Simulation summary

NaSr2Ta3O9 [P-3c1]
functional: r2SCAN
mean atomic volume: 12.8 Å³ per atom

MgTiO2F2 [Cmmm]
functional: r2SCAN
mean atomic volume: 10.7 Å³ per atom

CdTe4 [P3_121]
functional: r2SCAN+rVV10
mean atomic volume: 32.2 Å³ per atom

HfTi2O6 [P4_2/mnm]
functional: HSE06
mean atomic volume: 11.0 Å³ per atom

BaSr2CaSnSeS4 [P1]
functional: r2SCAN+rVV10
mean atomic volume: 27.7 Å³ per atom

GaPON2 [Cc]
functional: HSE06
mean atomic volume: 12.6 Å³ per atom

SrHg3Ti4O12 [R3]
functional: r2SCANh
mean atomic volume: 11.4 Å³ per atom

Cs3PtGa2Sb3 [P-62m]
functional: HSE06+D3
mean atomic volume: 34.2 Å³ per atom

TiRuIr6 [Fm-3m]
functional: r2SCAN
mean atomic volume: 14.1 Å³ per atom

AlOF [Cmmm]
functional: r2SCAN
mean atomic volume: 9.3 Å³ per atom

YGaTe2 [R-3m]
functional: HSE06+D3
mean atomic volume: 29.1 Å³ per atom

TiMoC2 [C2/m]
functional: r2SCAN
mean atomic volume: 10.2 Å³ per atom

LuBr3 [R-3c]
functional: r2SCAN
mean atomic volume: 31.9 Å³ per atom

Y4CON2 [R-3m]
functional: r2SCAN
mean atomic volume: 15.0 Å³ per atom

HoNbO3 [Pca2_1]
functional: r2SCAN+U
mean atomic volume: 12.6 Å³ per atom

Cu2O3 [Fdd2]
functional: r2SCAN+U
mean atomic volume: 9.9 Å³ per atom